Simulation summary

r2SCAN meta-GGA predicts that the potassium indium fluoride KInF<sub>3</sub> in C2/m has a 3p-projected electron count per K site in the occupied bands of 6.0, a potassium 3p band centre (filled states only, valence band top at zero) of -12.12 eV, a 5s-projected electron count per In site in the occupied bands of 0.8, an indium 5s band centre (filled states only, valence band top at zero) of -3.95 eV, a 5p-projected electron count per In site in the occupied bands of 0.8 and an indium 5p band centre (filled states only, valence band top at zero) of -3.29 eV.